gaseous GeBr3I, name: tribromoiodogermane | PBE0-D3(BJ)//ωB97X-D3(BJ) | ionisation energy (vertical) 9.79 eV
gaseous OsI, name: osmium monoiodide | PBE0-D3(BJ)//ωB97X-D3(BJ) (remark: not checked against measurements; includes a large, rough spin-orbit shift; not a one-electron transition, so may not be a spectrum's first strong band) | ionisation energy (vertical) 8.07 eV
gaseous SeI, name: selenium monoiodide | PBE0-D3(BJ)//ωB97X-D3(BJ) (remark: not checked against measurements) | ionisation energy (vertical) 8.76 eV | adiabatic IP 8.74 eV | AEA 2.37 eV
gaseous S2F10, name: disulfur decafluoride | ωB97M-V//ωB97X-D3(BJ) (remark: probably too low, as the hole spreads too widely) | ionisation energy (vertical) 13.17 eV